- Cu3BO3 in R32: HSE06 energy of formation -1.02 eV per atom
- Li8OF3 in R-3m: r²SCAN+rVV10 energy of formation -2.00 eV per atom
- tetragonal ZrRb<sub>2</sub>OCl<sub>4</sub> in No. 123: r²SCAN+rVV10 energy of formation -2.55 eV per atom
- cubic MgTlCl<sub>3</sub> in No. 221: GGA-PBEsol energy of formation -1.54 eV per atom
- monoclinic GaMg<sub>4</sub>NaP<sub>4</sub> in No. 12: LAK energy of formation -0.69 eV per atom
- tetragonal Sn<sub>4</sub>YAs<sub>5</sub> in No. 87: r²SCAN energy of formation -0.31 eV per atom
- orthorhombic CoNi<sub>2</sub>O<sub>4</sub> in No. 65: r²SCAN energy of formation -1.15 eV per atom
- CuSi2P3 in Imm2: r²SCAN energy of formation -0.27 eV per atom